{"formula": "RbInMo2O8", "sg": "Pnma", "xc": "r2SCAN shifted to the HSE06 gap", "direct absorption edge (α = 1 μm⁻¹) [eV]": 5.44, "calculated onset–gap separation (E_onset − E_gap) [eV]": 0.06, "direct absorption edge (α = 10 μm⁻¹) [eV]": 5.70, "direct-transition absorption coefficient α(589 nm) [per μm]": 0.00, "theoretical maximum power conversion efficiency of a 0.5 μm thick solar cell from direct absorption [%]": 0.0}